Relaxed structures from a DFT study of these cases:
- tetrakis(dimethylamido)hafnium adsorbed on a full inhibitor layer of ethanol (bound by EtOH → C2H5O* + H*; 5.1 per nm²) on bare C54-TiSi2(001)
- the reaction [C2H5O]* + Hf(NMe2)4 → NMe2* + [C2H5O]Hf(NMe2)3 (Hf(NMe2)4 = tetrakis(dimethylamido)hafnium) at a full inhibitor layer of ethanol (bound by EtOH → C2H5O* + H*; 5.1 per nm²) on bare C54-TiSi2(001)
- the reaction Hf(NMe2)4 → Hf(NMe2)3* + NMe2* (Hf(NMe2)4 = tetrakis(dimethylamido)hafnium) at a full inhibitor layer of ethanol (bound by EtOH → C2H5O* + H*; 5.1 per nm²) on bare C54-TiSi2(001)
- tetrakis(dimethylamido)hafnium adsorbed on a full inhibitor layer of ethanol (bound by EtOH → C2H5O* + H*; 5.1 per nm²), less one molecule per cell, on bare C54-TiSi2(001)
- the reaction Hf(NMe2)4 → Hf(NMe2)3* + NMe2* (Hf(NMe2)4 = tetrakis(dimethylamido)hafnium) at a full inhibitor layer of ethanol (bound by EtOH → C2H5O* + H*; 5.1 per nm²), less one molecule per cell, on bare C54-TiSi2(001)
- the reaction Hf(NMe2)4 → C8H23HfN4* + H* (by C-H scission; Hf(NMe2)4 = tetrakis(dimethylamido)hafnium) at a full inhibitor layer of ethanol (bound by EtOH → C2H5O* + H*; 5.1 per nm²), less one molecule per cell, on bare C54-TiSi2(001)
- the reaction [C2H5O]* + Hf(NMe2)4 → NMe2* + [C2H5O]Hf(NMe2)3 (Hf(NMe2)4 = tetrakis(dimethylamido)hafnium) at a full inhibitor layer of ethanol (bound by EtOH → C2H5O* + H*; 5.1 per nm²), less one molecule per cell, on bare C54-TiSi2(001)

They can include metastable forms and reference structures, such as a clean host or a free molecule. Learned potentials proposed many of the starting structures, and made any amorphous part.

A slab (C24H72HfN4O8Si64Ti32), relaxed in r2SCAN+rVV10 with the first 48 atoms held:
205
Lattice="12.5473 0 0 -1.763 12.492 0 0 0 30" pbc="T T F"
Si 4.962 0.254 6
Ti 2.242 0.781 6
Si 12.07 1.307 6
Si 9.447 1.816 6
Ti 6.727 2.342 6
Si 4.008 2.869 6
Si 1.384 3.377 6
Ti 11.212 3.904 6
Si 8.493 4.43 6
Si 5.869 4.939 6
Ti 3.15 5.465 6
Si 0.43 5.992 6
Si 10.354 6.5 6
Ti 7.634 7.027 6
Si 4.915 7.553 6
Si 2.292 8.062 6
Ti -0.428 8.588 6
Si 9.4 9.115 6
Si 6.776 9.623 6
Ti 4.057 10.15 6
Si 1.338 10.676 6
Si -1.286 11.184 6
Ti 8.542 11.711 6
Si 5.822 12.238 6
Ti 0 0 8.127
Si 9.828 0.527 8.127
Si 7.204 1.035 8.127
Ti 4.485 1.562 8.127
Si 1.765 2.088 8.127
Si 11.689 2.596 8.127
Ti 8.97 3.123 8.127
Si 6.25 3.65 8.127
Si 3.627 4.158 8.127
Ti 0.907 4.684 8.127
Si 10.735 5.211 8.127
Si 8.112 5.719 8.127
Ti 5.392 6.246 8.127
Si 2.673 6.773 8.127
Si 0.049 7.281 8.127
Ti 9.877 7.808 8.127
Si 7.158 8.334 8.127
Si 4.534 8.842 8.127
Ti 1.815 9.369 8.127
Si -0.905 9.896 8.127
Si 9.019 10.404 8.127
Ti 6.299 10.931 8.127
Si 3.58 11.457 8.127
Si 0.956 11.965 8.127
Si 0.907 8.319 10.248
Ti 8.101 9.362 10.243
Si 9.85 11.449 10.249
Si 7.223 11.972 10.247
Ti 4.525 12.484 10.233
Si 3.598 0.523 10.316
Si 0.93 1.052 10.269
Ti 10.752 1.579 10.31
Si 8.004 2.055 10.261
Si 5.376 2.606 10.289
Ti 2.678 3.148 10.308
Si -0.039 3.651 10.259
Si 9.928 4.19 10.266
Ti 7.177 4.655 10.332
Si 4.453 5.205 10.287
Si 1.845 5.718 10.273
Ti 11.653 6.28 10.317
Si 8.93 6.759 10.258
Si 6.316 7.279 10.268
Ti 3.617 7.774 10.338
Si 10.795 8.874 10.282
Si 5.405 9.867 10.268
Si 2.731 10.401 10.264
Ti 0.024 10.964 10.337
Si 11.32 0.163 12.289
Si 6.005 1.351 12.317
Si 2.963 1.736 12.349
Si -0.382 4.846 12.298
Si 6.623 6.102 12.327
Si 8.604 7.975 12.306
Si 3.071 9.196 12.311
Si 0.408 9.456 12.291
Si 7.599 10.752 12.284
Si 5.01 11.11 12.288
Si 10.255 2.941 12.46
Si 7.684 3.292 12.486
Si 2.252 4.503 12.491
Si 11.166 7.603 12.525
Ti 8.563 0.706 12.586
Ti 0.397 2.324 12.615
Ti 4.932 3.887 12.621
Ti 9.401 5.477 12.57
Si 4.05 6.403 12.552
Ti 1.353 7.035 12.597
Ti 5.887 8.642 12.59
Ti 10.255 10.122 12.596
Ti 2.386 11.688 12.629
Si -0.439 12.3 12.555
H 5.26 0.675 13.485
H 3.773 2.31 13.509
H 10.312 2.61 13.93
H 2.206 4.025 13.922
H 7.577 3.562 13.961
H 3.958 6.812 13.999
H 11.235 7.277 13.989
H -0.413 11.906 13.997
O 8.512 0.744 14.379
O 0.304 2.289 14.409
O 5.061 4.063 14.413
O 9.365 5.391 14.363
O 1.274 7.035 14.386
O 5.75 8.804 14.388
O 10.247 10.072 14.388
O 2.109 11.527 14.406
H 4.212 9.912 15.154
H 11.104 0.488 15.313
H 6.336 1.914 15.499
H -0.724 5.613 15.452
H 5.593 5.71 15.486
H 7.97 9.293 15.516
C 5.157 9.453 15.48
H 2.488 0.928 15.639
H 8.145 4.35 15.595
C 5.194 4.698 15.647
H 7.639 6.85 15.64
H 0.556 10.917 15.57
C 8.327 1.101 15.713
C -0.179 2.181 15.712
C 8.922 5.126 15.655
C 0.834 7.076 15.708
C 10.074 9.691 15.717
C 1.529 11.425 15.666
H 11.539 2.894 15.837
H 3.145 5.328 15.772
H 0.146 7.926 15.821
H 10.37 8.638 15.817
H 5.818 10.27 15.803
H 0.174 0.063 15.878
H 6.388 0.181 15.858
H 8.801 2.081 15.881
C 11.901 0.77 16.005
H 0.828 4.936 15.961
H 8.353 10.938 16.047
C 6.856 1.145 16.075
C 0.146 5.778 16.091
C 8.634 9.888 16.147
H 5.929 4.144 16.25
H 9.752 4.712 16.246
C 3.108 0.306 16.289
H 8.851 0.375 16.349
C 8.368 6.379 16.304
H 4.255 7.672 16.273
H 10.753 10.285 16.346
H 2.166 10.789 16.297
H 4.073 0.8 16.419
H 0.618 2.481 16.408
C 3.862 4.762 16.369
H 1.7 7.264 16.359
H 3.462 3.757 16.527
H 9.166 7.095 16.501
C 4.906 8.479 16.615
H 11.521 0.695 17.028
H 5.844 8.044 16.968
H 6.75 1.353 17.145
H -0.181 5.81 17.134
H 7.876 6.139 17.25
H 8.495 9.584 17.189
H 2.623 0.222 17.265
H 3.979 5.252 17.34
H 4.423 8.988 17.451
H 7.953 3.698 17.711
H 6.063 11.258 17.829
H 3.599 11.382 17.873
H 9.819 2.085 18.2
H 5.041 2.148 18.575
C 7.82 3.771 18.802
C 6.038 11.29 18.93
H 6.776 4.034 18.992
C 3.65 11.417 18.973
H 8.443 4.611 19.146
H 3.462 1.968 19.344
C 9.574 2.223 19.265
H 4.262 3.553 19.314
H 6.049 10.247 19.285
H 3.54 10.383 19.335
H 6.971 11.757 19.265
H 2.791 11.988 19.331
C 4.436 2.473 19.435
N 4.886 12.012 19.425
N 8.176 2.538 19.465
H 10.227 3.024 19.646
H 9.849 1.304 19.793
Hf 6.898 1.269 20.439
N 5.099 2.163 20.687
C 4.333 2.58 21.837
H 4.149 3.665 21.83
H 3.35 2.086 21.87
N 7.758 0.796 22.219
H 5.595 11.231 22.237
H 8.385 2.786 22.487
H 4.866 2.332 22.756
C 6.103 11.985 22.841
C 8.449 1.815 22.986
H 7.154 11.678 22.958
H 9.516 1.576 23.111
H 5.652 11.977 23.844
H 8.02 1.927 23.993

A slab (C24H72HfN4O8Si64Ti32), relaxed in r2SCAN+rVV10 with the first 48 atoms held:
205
Lattice="12.5473 0 0 -1.763 12.492 0 0 0 30" pbc="T T F"
Si 4.962 0.254 6
Ti 2.242 0.781 6
Si 12.07 1.307 6
Si 9.447 1.816 6
Ti 6.727 2.342 6
Si 4.008 2.869 6
Si 1.384 3.377 6
Ti 11.212 3.904 6
Si 8.493 4.43 6
Si 5.869 4.939 6
Ti 3.15 5.465 6
Si 0.43 5.992 6
Si 10.354 6.5 6
Ti 7.634 7.027 6
Si 4.915 7.553 6
Si 2.292 8.062 6
Ti -0.428 8.588 6
Si 9.4 9.115 6
Si 6.776 9.623 6
Ti 4.057 10.15 6
Si 1.338 10.676 6
Si -1.286 11.184 6
Ti 8.542 11.711 6
Si 5.822 12.238 6
Ti 0 0 8.127
Si 9.828 0.527 8.127
Si 7.204 1.035 8.127
Ti 4.485 1.562 8.127
Si 1.765 2.088 8.127
Si 11.689 2.596 8.127
Ti 8.97 3.123 8.127
Si 6.25 3.65 8.127
Si 3.627 4.158 8.127
Ti 0.907 4.684 8.127
Si 10.735 5.211 8.127
Si 8.112 5.719 8.127
Ti 5.392 6.246 8.127
Si 2.673 6.773 8.127
Si 0.049 7.281 8.127
Ti 9.877 7.808 8.127
Si 7.158 8.334 8.127
Si 4.534 8.842 8.127
Ti 1.815 9.369 8.127
Si -0.905 9.896 8.127
Si 9.019 10.404 8.127
Ti 6.299 10.931 8.127
Si 3.58 11.457 8.127
Si 0.956 11.965 8.127
Si 0.908 8.318 10.247
Ti 8.103 9.361 10.242
Si 9.85 11.449 10.247
Si 7.224 11.971 10.246
Ti 4.525 12.484 10.233
Si 3.6 0.52 10.315
Si 0.931 1.051 10.27
Ti 10.752 1.579 10.312
Si 8.004 2.056 10.261
Si 5.373 2.607 10.289
Ti 2.676 3.15 10.309
Si -0.041 3.651 10.26
Si 9.928 4.19 10.269
Ti 7.177 4.655 10.334
Si 4.45 5.207 10.288
Si 1.847 5.718 10.274
Ti 11.655 6.277 10.318
Si 8.932 6.756 10.258
Si 6.316 7.278 10.267
Ti 3.618 7.774 10.336
Si 10.797 8.871 10.281
Si 5.407 9.866 10.268
Si 2.732 10.401 10.264
Ti 0.025 10.964 10.339
Si 11.324 0.162 12.289
Si 6.009 1.354 12.315
Si 2.968 1.733 12.344
Si -0.383 4.844 12.302
Si 6.624 6.103 12.326
Si 8.604 7.973 12.305
Si 3.071 9.197 12.311
Si 0.407 9.454 12.291
Si 7.601 10.75 12.282
Si 5.012 11.109 12.286
Si 10.256 2.941 12.465
Si 7.689 3.292 12.489
Si 2.249 4.506 12.497
Si 4.051 6.41 12.548
Si 11.165 7.599 12.523
Ti 8.566 0.705 12.583
Ti 0.402 2.321 12.612
Ti 4.932 3.888 12.619
Ti 9.397 5.476 12.579
Ti 1.353 7.035 12.599
Ti 5.887 8.641 12.591
Ti 10.256 10.118 12.59
Ti 2.394 11.694 12.636
Si -0.441 12.294 12.565
H 5.26 0.669 13.481
H 3.803 2.329 13.479
H 10.314 2.602 13.934
H 2.202 4.019 13.925
H 7.567 3.564 13.963
H 3.969 6.838 13.991
H 11.236 7.268 13.986
H -0.408 11.895 14.008
O 8.525 0.73 14.375
O 0.305 2.275 14.406
O 5.057 4.085 14.411
O 9.35 5.385 14.373
O 1.281 7.042 14.389
O 5.754 8.809 14.39
O 10.247 10.059 14.38
O 2.111 11.558 14.412
H 4.181 9.863 15.159
H 11.177 0.434 15.331
H 2.427 1.097 15.398
H 5.622 5.746 15.448
H 6.428 1.989 15.466
H -0.704 5.637 15.474
H 7.991 9.235 15.518
C 5.167 9.485 15.468
H 8.216 4.277 15.638
C 5.187 4.751 15.629
C 8.391 1.13 15.703
C -0.191 2.195 15.705
C 9.004 5.046 15.677
H 3.172 5.491 15.711
C 0.837 7.119 15.708
C 10.093 9.651 15.703
H 5.786 10.361 15.711
C 1.694 11.724 15.73
H 8.911 2.091 15.827
H 11.501 2.883 15.79
H 0.144 7.968 15.793
H 10.397 8.598 15.779
H 4.109 1.283 15.914
H 7.72 6.757 15.892
H 0.777 11.134 15.883
H 0.234 0.1 15.992
H 6.426 0.291 15.975
C 11.929 0.78 16.044
H 0.845 4.988 16.029
C 3.201 0.694 16.054
C 6.933 1.252 16.096
C 0.154 5.828 16.122
H 8.362 10.874 16.074
H 9.874 4.597 16.172
C 8.656 9.825 16.152
H 8.899 0.4 16.347
H 5.894 4.192 16.26
C 3.841 4.88 16.318
H 10.774 10.239 16.334
H 0.582 2.546 16.402
H 3.383 3.896 16.447
C 8.515 6.257 16.448
H 1.699 7.33 16.356
H 4.403 7.712 16.41
H 2.464 11.31 16.398
H 9.327 6.968 16.603
C 5.024 8.571 16.669
H 6 8.208 17.001
H 11.503 0.739 17.051
H 2.871 0.8 17.091
H 6.85 1.561 17.142
H -0.191 5.889 17.158
H 8.533 9.502 17.189
H 3.956 5.344 17.302
H 8.126 5.955 17.424
H 4.553 9.104 17.498
H 10.323 2.843 17.844
H 6.283 11.084 17.766
H 4.823 2.766 17.914
H 8.633 3.328 18.039
C 9.584 3.219 18.569
H 7.636 11.882 18.585
H 4.835 1.236 18.791
H 6.231 4.647 18.767
C 6.702 11.341 18.75
C 4.897 2.32 18.915
H 9.915 4.226 18.874
H 3.983 11.228 18.885
H 6.942 10.389 19.252
H 4.014 2.649 19.484
N 5.789 12.139 19.531
N 6.128 2.689 19.575
N 9.445 2.327 19.7
C 6.252 4.123 19.736
H 11.479 1.755 19.776
C 4.548 11.445 19.806
H 7.201 4.383 20.223
Hf 7.657 1.534 20.264
H 4.719 10.489 20.323
C 10.691 2.176 20.419
H 5.441 4.541 20.351
H 3.897 12.049 20.453
H 11.064 3.139 20.799
H 10.565 1.509 21.275
N 7.599 1.391 22.3
H 6.868 12.056 22.355
H 6.52 3.167 22.614
C 8.183 0.291 23.037
C 6.965 2.347 23.183
H 5.669 12.252 23.642
H 8.969 0.633 23.727
H 6.161 1.883 23.776
H 7.682 2.782 23.895

A slab (C24H72HfN4O8Si64Ti32), relaxed in r2SCAN+rVV10 with the first 48 atoms held:
205
Lattice="12.5473 0 0 -1.763 12.492 0 0 0 30" pbc="T T F"
Si 4.962 0.254 6
Ti 2.242 0.781 6
Si 12.07 1.307 6
Si 9.447 1.816 6
Ti 6.727 2.342 6
Si 4.008 2.869 6
Si 1.384 3.377 6
Ti 11.212 3.904 6
Si 8.493 4.43 6
Si 5.869 4.939 6
Ti 3.15 5.465 6
Si 0.43 5.992 6
Si 10.354 6.5 6
Ti 7.634 7.027 6
Si 4.915 7.553 6
Si 2.292 8.062 6
Ti -0.428 8.588 6
Si 9.4 9.115 6
Si 6.776 9.623 6
Ti 4.057 10.15 6
Si 1.338 10.676 6
Si -1.286 11.184 6
Ti 8.542 11.711 6
Si 5.822 12.238 6
Ti 0 0 8.127
Si 9.828 0.527 8.127
Si 7.204 1.035 8.127
Ti 4.485 1.562 8.127
Si 1.765 2.088 8.127
Si 11.689 2.596 8.127
Ti 8.97 3.123 8.127
Si 6.25 3.65 8.127
Si 3.627 4.158 8.127
Ti 0.907 4.684 8.127
Si 10.735 5.211 8.127
Si 8.112 5.719 8.127
Ti 5.392 6.246 8.127
Si 2.673 6.773 8.127
Si 0.049 7.281 8.127
Ti 9.877 7.808 8.127
Si 7.158 8.334 8.127
Si 4.534 8.842 8.127
Ti 1.815 9.369 8.127
Si -0.905 9.896 8.127
Si 9.019 10.404 8.127
Ti 6.299 10.931 8.127
Si 3.58 11.457 8.127
Si 0.956 11.965 8.127
Ti 3.593 7.832 10.193
Si 0.893 8.321 10.249
Si 7.223 11.98 10.244
Ti 4.529 12.475 10.247
Si 3.608 0.486 10.277
Si 0.936 1.044 10.283
Ti 10.773 1.564 10.311
Si 8.017 2.046 10.268
Si 5.392 2.588 10.288
Ti 2.704 3.139 10.304
Si 0.002 3.634 10.263
Si 9.947 4.159 10.273
Ti 7.196 4.636 10.344
Si 4.464 5.234 10.312
Si 1.818 5.757 10.266
Ti -0.884 6.266 10.337
Si 8.922 6.732 10.257
Si 6.283 7.273 10.297
Si 10.797 8.868 10.293
Ti 8.089 9.339 10.277
Si 5.395 9.875 10.258
Si 2.728 10.405 10.281
Si 9.851 11.449 10.26
Ti 0.023 10.954 10.35
Si 11.355 0.179 12.313
Si 5.988 1.352 12.336
Si 3.022 1.67 12.298
Si -0.399 4.794 12.309
Si 3.848 6.597 12.271
Si 8.648 7.935 12.337
Si 3.086 9.146 12.306
Si 0.425 9.447 12.303
Si 7.627 10.782 12.275
Si 5.036 11.084 12.295
Si 2.24 4.524 12.405
Si 6.865 6.025 12.39
Si 10.268 2.89 12.477
Si 7.724 3.243 12.512
Ti 4.818 3.869 12.475
Si 11.187 7.61 12.546
Ti 8.565 0.692 12.61
Ti 0.474 2.344 12.615
Ti 9.464 5.447 12.573
Ti 1.347 7.005 12.635
Ti 5.808 8.594 12.589
Ti 10.234 10.107 12.612
Ti 2.401 11.68 12.617
Si -0.451 12.27 12.592
H 3.998 2.411 13.355
H 4.655 7.196 13.434
H 5.262 0.617 13.489
H 3.28 4.165 13.621
O 5.957 5.26 13.691
H 10.512 2.55 13.927
H 7.605 3.475 13.995
H 11.348 7.253 14
H -0.315 11.942 14.046
O 8.605 0.741 14.418
O 0.526 2.377 14.42
O 9.485 5.356 14.367
O 1.359 6.839 14.449
O 6.11 8.789 14.388
O 10.339 10.076 14.416
O 2.213 11.377 14.399
H 5.398 2.878 15.127
C 6.106 5.6 15.092
H 6.615 6.564 15.136
H 1.325 9.707 15.173
H 7.625 9.908 15.191
H 4.146 6.455 15.418
H 3.763 9.431 15.442
C 6.577 9.645 15.397
H 6.002 10.579 15.354
H 11.862 0.299 15.534
H 5.789 1.212 15.55
H 6.759 4.833 15.521
H 1.664 5.14 15.548
H -0.003 5.721 15.473
C 1.936 10.564 15.498
H 2.933 2.598 15.63
C 1.043 6.049 15.559
H -1.02 8.915 15.59
C 10.982 9.87 15.637
C 8.903 1.295 15.663
H 9.977 1.504 15.704
C 0.049 2.314 15.726
H 8.395 2.264 15.742
H 4.244 4.709 15.739
C 9.731 5.049 15.699
H 3.354 0.895 15.794
H 11.607 2.79 15.754
H 10.695 4.529 15.772
C 4.781 5.659 15.811
H -0.819 10.663 15.769
C 5.611 2.208 15.981
H 8.961 4.348 16.053
C 3.214 10.067 16.14
H 0.923 0.41 16.249
C -0.058 0.883 16.214
H 10.525 6.982 16.204
H 1.343 11.142 16.223
C 3.282 1.841 16.351
H 6.547 2.554 16.429
H 0.708 2.902 16.379
H 3.853 10.909 16.419
H 8.788 6.816 16.483
C 9.747 6.301 16.552
H 9.274 9.079 16.693
H 7.452 0.134 16.772
C 8.512 0.389 16.813
H 7.069 8.109 16.843
C 6.447 9.004 16.766
C 10.012 9.873 16.8
H 7.331 11.958 16.79
N 4.548 2.206 16.948
H 4.97 5.849 16.871
C 1.245 6.814 16.853
H 0.648 7.729 16.852
H 9.487 10.828 16.859
H 2.294 7.09 16.979
H 5.413 8.717 16.96
H 2.987 9.489 17.039
H 2.519 1.731 17.124
H 12.047 0.855 17.214
H 6.765 9.701 17.546
H 9.936 6.054 17.6
H 0.939 6.203 17.706
H 10.552 9.717 17.737
H 8.705 0.894 17.765
H 7.476 5.171 17.826
H 7.642 3.448 18.214
H 2.916 4.474 18.277
H 1.388 3.65 18.603
C 7.353 4.423 18.625
H 3.123 12.2 18.552
Hf 4.867 2.709 18.896
H 4.802 11.801 18.948
H 5.711 6.49 19.001
C 2.313 4.016 19.077
N 6.001 4.394 19.136
C 3.88 12.258 19.34
H 8.083 4.669 19.413
N 5.855 1.142 19.745
N 3.045 2.952 19.736
C 5.631 5.662 19.725
H 2.034 4.824 19.771
H 4.602 5.633 20.09
H 3.541 11.635 20.181
H 1.354 1.842 20.339
H 7.847 0.832 20.392
H 6.281 5.919 20.575
C 6.891 1.246 20.751
C 2.271 2.287 20.754
H 7.058 2.29 21.026
H 2.858 1.489 21.211
H 1.962 2.981 21.549
H 6.627 0.694 21.666

A slab (C24H72HfN4O8Si64Ti32), relaxed in r2SCAN+rVV10 with the first 48 atoms held:
205
Lattice="12.5473 0 0 -1.763 12.492 0 0 0 30" pbc="T T F"
Si 4.962 0.254 6
Ti 2.242 0.781 6
Si 12.07 1.307 6
Si 9.447 1.816 6
Ti 6.727 2.342 6
Si 4.008 2.869 6
Si 1.384 3.377 6
Ti 11.212 3.904 6
Si 8.493 4.43 6
Si 5.869 4.939 6
Ti 3.15 5.465 6
Si 0.43 5.992 6
Si 10.354 6.5 6
Ti 7.634 7.027 6
Si 4.915 7.553 6
Si 2.292 8.062 6
Ti -0.428 8.588 6
Si 9.4 9.115 6
Si 6.776 9.623 6
Ti 4.057 10.15 6
Si 1.338 10.676 6
Si -1.286 11.184 6
Ti 8.542 11.711 6
Si 5.822 12.238 6
Ti 0 0 8.127
Si 9.828 0.527 8.127
Si 7.204 1.035 8.127
Ti 4.485 1.562 8.127
Si 1.765 2.088 8.127
Si 11.689 2.596 8.127
Ti 8.97 3.123 8.127
Si 6.25 3.65 8.127
Si 3.627 4.158 8.127
Ti 0.907 4.684 8.127
Si 10.735 5.211 8.127
Si 8.112 5.719 8.127
Ti 5.392 6.246 8.127
Si 2.673 6.773 8.127
Si 0.049 7.281 8.127
Ti 9.877 7.808 8.127
Si 7.158 8.334 8.127
Si 4.534 8.842 8.127
Ti 1.815 9.369 8.127
Si -0.905 9.896 8.127
Si 9.019 10.404 8.127
Ti 6.299 10.931 8.127
Si 3.58 11.457 8.127
Si 0.956 11.965 8.127
Ti 3.59 7.831 10.203
Si 0.892 8.324 10.247
Si 3.616 0.486 10.274
Si 0.924 1.043 10.272
Ti 10.776 1.562 10.309
Si 8.011 2.048 10.26
Si 5.395 2.58 10.324
Ti 2.687 3.142 10.302
Si 0.003 3.639 10.263
Si 9.957 4.16 10.26
Ti 7.209 4.635 10.336
Si 4.479 5.2 10.319
Si 1.827 5.749 10.263
Ti -0.88 6.266 10.333
Si 8.917 6.743 10.252
Si 6.269 7.277 10.299
Si 10.795 8.87 10.29
Ti 8.087 9.342 10.272
Si 5.391 9.882 10.261
Si 2.722 10.411 10.278
Ti 0.018 10.954 10.338
Si 9.847 11.444 10.251
Si 7.215 11.986 10.257
Ti 4.524 12.484 10.255
Si 11.366 0.171 12.299
Si 2.989 1.637 12.277
Si -0.374 4.805 12.31
Si 3.852 6.55 12.272
Si 8.652 7.947 12.337
Si 3.088 9.158 12.3
Si 0.426 9.461 12.297
Si 7.617 10.77 12.281
Si 5.033 11.09 12.306
Si 6.013 1.411 12.415
Si 2.244 4.537 12.42
Si 6.903 6.058 12.37
Si 10.314 2.905 12.479
Si 7.852 3.273 12.489
Ti 4.804 3.835 12.538
Ti 9.485 5.45 12.545
Si 11.196 7.613 12.53
Ti 8.56 0.703 12.614
Ti 0.467 2.333 12.609
Ti 1.347 7.016 12.614
Ti 5.791 8.594 12.593
Ti 10.234 10.108 12.605
Ti 2.384 11.677 12.605
Si -0.446 12.263 12.567
H 3.854 2.382 13.365
H 4.631 7.17 13.443
H 5.22 0.586 13.466
H 5.55 2.66 13.694
H 3.222 4.134 13.684
O 6.033 5.299 13.676
H 10.559 2.551 13.93
H 7.636 3.432 13.98
H 11.353 7.242 13.984
H -0.311 11.893 14.011
O 8.783 0.643 14.443
O 0.621 2.361 14.422
O 9.512 5.346 14.359
O 1.396 6.916 14.443
O 6.093 8.728 14.417
O 10.361 10.063 14.423
O 2.228 11.401 14.424
H 6.39 1.344 15.073
C 6.267 5.545 15.068
H 7.805 9.63 15.096
H 6.84 6.471 15.152
H 1.534 9.627 15.175
H 8.431 11.856 15.189
H 10.572 1.085 15.302
H 6.307 10.531 15.346
C 9.758 0.351 15.4
H 10.944 4.395 15.444
H 6.886 4.714 15.433
H -0.891 8.836 15.407
C 6.745 9.522 15.369
H 3.992 9.584 15.391
H 4.205 0.783 15.522
H 0.089 5.778 15.515
H 4.381 6.503 15.513
C 2.062 10.536 15.502
C 9.938 4.824 15.568
H 1.785 5.295 15.622
C 1.115 6.17 15.582
C 11.096 9.769 15.57
H 3.552 2.429 15.659
H 4.37 4.735 15.685
H -0.714 10.567 15.727
C 0.506 2.296 15.8
C 4.968 5.64 15.833
H 12.481 0.217 15.895
H 9.277 3.987 15.854
H 1.662 0.484 16.013
C 6.395 1.979 15.952
H 12.059 2.669 16.098
C 3.401 10.16 16.107
C 4.068 1.628 16.203
C 0.692 0.879 16.316
H 7.34 2.414 16.256
H 1.245 2.972 16.26
H 10.581 6.733 16.308
H 1.428 11.029 16.259
H 3.967 11.059 16.371
C 9.959 5.9 16.64
N 5.345 2.141 16.701
H 9.476 8.841 16.654
C 9.22 0.387 16.821
H 8.952 6.283 16.825
C 1.267 7.008 16.839
H 0.632 7.895 16.782
H 7.134 7.966 16.823
C 6.628 8.933 16.764
C 10.204 9.64 16.791
H 5.183 5.741 16.901
H 6.569 12.247 16.918
H 3.447 1.315 17.045
H 2.302 7.339 16.958
H 5.581 8.79 17.036
H 3.258 9.559 17.009
H 9.661 10.572 16.97
H 8.957 1.403 17.125
H 0.617 0.855 17.409
H 9.981 0.018 17.514
H 7.093 9.601 17.494
H 10.369 5.515 17.578
H 0.975 6.435 17.723
H 10.806 9.413 17.676
H 2.847 4.962 17.835
H 8.827 3.693 18.102
H 7.278 4.537 18.061
H 2.806 3.254 18.281
C 7.979 4.005 18.725
C 3.018 4.264 18.663
H 2.912 11.698 18.713
H 6.202 0.088 18.793
Hf 5.43 2.69 18.793
H 4.523 6.45 18.956
N 4.377 4.354 19.173
C 3.512 12.367 19.345
N 7.34 2.87 19.367
H 2.274 4.469 19.446
H 8.347 4.741 19.454
H 9.109 1.754 19.635
N 4.563 1.105 19.66
C 4.685 5.662 19.705
H 2.643 0.232 19.753
H 5.727 5.707 20.028
C 8.248 2.125 20.208
C 3.316 0.867 20.348
H 3.797 11.818 20.253
H 2.808 1.811 20.55
H 4.052 5.901 20.57
H 7.739 1.268 20.653
H 8.637 2.749 21.024
H 3.478 0.358 21.308
